| Crystal | Symmetry | System | Theory | V/N [Å³/atom] |
|---|---|---|---|---|
| NaIrS2 | P-3m1 | - | PET-OMat-S (machine-learned potential) | 18 |
| CdZn3Se3Te | R3m | - | DFT-PBEsol | 25 |
| BaSrBiBr | R-3m | - | DFT-PBEsol | 41 |
| Ga4TeSe2S | Pm | - | DFT (LDA) | 24 |
| Cs2PbF6 | P-3m1 | at 6 GPa | vdW-DF3-opt2 | 17 |
| Li2Tl2STeSe2 | P1 | - | DFT (r2SCAN) | 28 |
| Cs2BiSbN2 | Cm | - | DFT-PBEsol | 36 |
| HfSnTe4 | C2/m | - | HSE06+D3(BJ) | 29 |